First-principles data

monoclinic PuAg5Br12 (space group C2/m) by r2SCAN+rVV10 => average Bader volume of Ag 18.3 Å3, average Bader volume of Pu 19.2 Å3, average Bader volume of Br 32.8 Å3
orthorhombic FeTlF3 (space group Cmmm) by r2SCAN+U => antiferromagnetic-to-paramagnetic transition temperature 92 K, MFA critical temperature T_c 130 K, paramagnetic Curie temperature θ_p -142 K, spin wave (SW) bandwidth W_SW 17 meV, fastest spin-wave speed 6.2 km s⁻¹; vs measured: FeTlF3 (Pm-3m): Néel temperature = 100 K